Simulation summary

Ta<sub>4</sub>Cr<sub>3</sub> [Cmmm, No. 65], vanadium at the tantalum position (15-fold site), 1 in 16 by DFT (r2SCAN) → DOS near E<sub>F</sub> (about ±0.4 eV) 0.793 states/eV per atom